Crystal & System & experiment & Method & Calculated minimum vertical band gap [eV] \\
\hline
wurtzite zinc oxide & - & band gap 3.2 eV (wurtzite) & PBE+U & 1.450 \\
In$_3$GaTe$_2$Se$_2$ & 2D slab, -1% uniaxial strain in its plane, at right angles to a shortest lattice vector & - & HSE & 2.101 \\